Simulation summary

CCo$_2$ScSi in Cmcm; DFT-r2SCAN; L* value 76; CIELAB a* 1; color parameter b* 4; CIELAB chroma C* 4